Computed values

Sn on In's site next to interstitial O in bixbyite In2O3 in Ia-3 (charge 0, spin 1/2, on the In site with 6 O at a mean 2.19 Å, about C1 symmetry, nucleus: In with 6 O at 2.12 to 2.28 Å, 2.53 Å from the atom with the most spin) was studied in DD-PBE0 on HSE06 geometries (remark: this charge is never the stable one), where its ¹¹⁵In nuclear quadrupole coupling constant equals 165 MHz and its ∫(ρ↑ − ρ↓) dV over the atom's Voronoi cell equals 0.003 electrons.